[MACE-MPA-0 (machine-learned potential)] cubic Pb7CaZr8O24 (lead calcium zirconium oxide) (Pm-3m): E_f = -2.62 eV per atom
[PBEsol] GaAlP2 (R3m): V/N = 20.9 Å³/atom
[LDA] ZrSi5N8 (Pm) (remark: doubtful): CBM effective mass = 1.18 mₑ
[MACE-MPA-0 (machine-learned potential)] rocksalt lanthanum arsenide, (001) in-plane biaxial strain of -2% (remark: without LO-TO splitting): highest-frequency Γ mode without LO–TO splitting = 144 cm⁻¹
[PBEsol] tetragonal CePdGa6 intermetallic (P4/mmm), (100) biaxial strain, ε_∥ = -3%, ε_⊥ = 0: calculated energy band gap = 0.00 eV
[PBEsol] orthorhombic Re3Co5 intermetallic (Pmm2), (010) in-plane biaxial strain of +1.2%: a = 2.640 Å, lattice constant b = 4.096 Å, lattice parameter c = 9.018 Å, volumetric mass density = 14.53 g/cm^3, average distance from each atom to its closest neighbor = 2.505 Å, minimum first-shell distance around Re = 2.506 Å
[PET-OMat-S (machine-learned potential)] w-boron nitride (P63mc), (10-10) biaxial strain, ε_∥ = +1.5%, ε_⊥ = 0: E_strained − E_unstrained = 7.975 meV atom⁻¹, average in-plane stress (tensile positive) = 13.83 GPa
[PBE] YScAlN3 (P3m1): stiffness matrix element C13 = 86.90 GPa, stiffness matrix element C33 = 410.7 GPa, stiffness matrix element C44 = 113.0 GPa
[PBEsol] CdS (P63mc), on the lattice of CdSe: frequency of the lowest Γ-point optical mode (negative values denote imaginary frequencies) = 47.21 cm⁻¹
[PBE] Ta3AlC2 MAX phase, (0001) in-plane biaxial strain of -0.75%: strain along the (0001) plane normal = 0.485 %
[HSE06] orthorhombic HfZr2TiO8 (hafnium zirconium titanium oxide) (Cmmm), (001) in-plane biaxial strain of -1%: calculated energy band gap = 4.14 eV
[PBEsol] orthorhombic Mg14SnSb (magnesium tin antimonide) (Amm2): maximum distance from Sn to its first-shell neighbors = 3.401 Å